First-principles data

At the r²SCAN level, KHS (R3m) shows an atomic volume of 23 A^3/atom.
At the PBEsol+DMFT level, Nb2CSi (Imm2) shows a maximum long-time d-shell magnetic moment in the paramagnetic phase of 0.025 μ_B, a largest unscreened (instantaneous) d-shell local moment of 1.684 μ_B and a quasiparticle mass renormalisation of 1.083.
At the r²SCAN level, Na2LaBiTeS3 (Pm) (+1% uniaxial strain along [001]) shows a total (electronic + ionic) dielectric constant of 27.
At the HSE level, Ga4AlN5 (R3m) shows a calculated band gap Eg of 3.4 eV. Experiment gives Al0.2Ga0.8N (alloy, P63mc) an optical gap of 3.88 eV (film, 298 K, n-type, on sapphire, transmission cut-off near 320 nm, optical transmission).
At the r²SCAN level, NaLuO2 (P63/mmc) (+2% uniaxial strain along [1-100]) shows a mean strain normal to the load axis of -0.338 %.
At the r2SCAN+D3(BJ) level, GaAlP2 (C2/m) (remark: doubtful) shows an average ε∞ of 10.28 and a n_avg (long-wavelength limit, mean over directions) of 3.206.
At the HSE level, MgIn2SiO6 (R-3) shows a calculated band gap Eg of 3.9 eV.
At the r²SCAN level, Sr2ZrPbO6 (P21/c) shows an average ε∞ of 4.577 and a n_avg (long-wavelength limit, mean over directions) of 2.139.
According to MACE-MPA-0 (machine-learned potential), Ti2Pb (Cmcm) (remark: without LO-TO splitting) has a highest optical phonon frequency at Γ of 197 cm^-1.
According to r²SCAN, Ti3CrN4 (Pm-3m) has an E_form of -1.7 eV per atom.
At the PET-OMAD-S+D3(BJ) (machine-learned potential) level, HgZn2Te3 (Imm2) (remark: without LO-TO splitting) shows a highest optical phonon frequency at Γ of 200 cm^-1.
At the PET-OMat-S (machine-learned potential) level, YSc2AlN4 (R-3m) (-0.8% biaxial strain in the (10-10) plane) shows a strain energy of 1.849 meV per atom and an average in-plane stress (σxx + σyy)/2 (tensile > 0) of -3.240 GPa.
According to PET-OMAD-S (machine-learned potential), Sc2Se3 (C2/c) has a polycrystalline shear modulus in the Voigt-Reuss-Hill approximation of 35.95 GPa, a VRH Young's modulus of 87.13 GPa, a Poisson's ratio (Hill) of 0.212, a polycrystalline longitudinal elastic wave velocity vl of 4.582 km/s, a polycrystalline transverse sound velocity of 2.770 km/s and a ΘD (elastic) of 319.8 K.
According to r²SCAN, La2Cu (R-3m) has a basal-plane ρλ of 13.25 10⁻¹⁶ Ω m² and a ρ0 × λ (∥ c) of 8.773 10⁻¹⁶ Ω m².
At the HSE level, Pb3CdSnS5 (R3m) shows an a of 4.125 Å, a c of 50.53 Å, a crystallographic density Dx of 6.776 g cm⁻³ and a nearest-neighbor distance averaged over all atoms of 2.891 Å.
At the MACE-MPA-0+D3(BJ) (machine-learned potential) level, kesterite Cu2ZnGeS4 (I-4) (+1.5% biaxial strain in the (110) plane) shows an atomic volume of 19 A^3/atom.
At the r²SCAN level, Li2HgBr4 (I-42m) (at 0.5 GPa) shows an a of 5.843 Å, a c of 11.57 Å, a crystallographic density Dx of 4.489 g cm⁻³, a nearest-neighbor distance averaged over all atoms of 2.531 Å, a d_min(Li–first shell) of 2.511 Å and a largest Li–ligand distance in the first coordination shell of 2.511 Å.
According to GFN1-xTB (tight binding), Ti2V3C4 (C2/m) (at 12 GPa) has an atomic volume of 9 A^3/atom.
At the MS2 level, Sn4GeSi3 (R3m) (remark: doubtful) shows a near-Fermi-level density of states (DOS, window half-width ≈ 0.2 eV) of 0.200 states/eV per atom.
At the BEEF-vdW level, HgTlF6 (P-1) shows an E_form of -1.5 eV per atom.
At the HSE level, Cd3ZnTeS3 (Pmm2) shows an atomic volume of 26 A^3/atom.
According to r²SCAN, LiZn2GaS4 (I-42m) has an atomic volume of 20 A^3/atom.
According to DFT-LDA, WCu2Ni (P4/mmm) (remark: doubtful: it includes the strain energy of another functional's geometry) has an E_form of 0.4 eV per atom.
At the DD-RSH-CAM level, RbKLi2Se2 (P4mm) (+3% biaxial strain in the (110) plane) shows a calculated minimum direct band gap of 4.158 eV.